Computed values

BeHg4Se3S2 in Imm2, at 1 GPa / r2SCAN / cell volume per atom 25.0 Å³/atom
monoclinic InScC3N6 in Cm / r2SCAN / density 3.655 g/cc / nearest-neighbor distance averaged over all atoms 1.392 Å / unit cell dimension a 13.99 Å / unit-cell edge length b 3.510 Å / unit-cell parameter c 5.183 Å / lattice angle β of the conventional cell 92.65 degrees